tetragonal CuMn₂Ge (space group P4/mmm), neutral Mn-on-Ge antisite, supercell of 32 atoms; PBEsol+DMFT; largest lasting moment of a d shell in the paramagnet 3.429 μB; largest instantaneous moment of a d shell 3.620 μB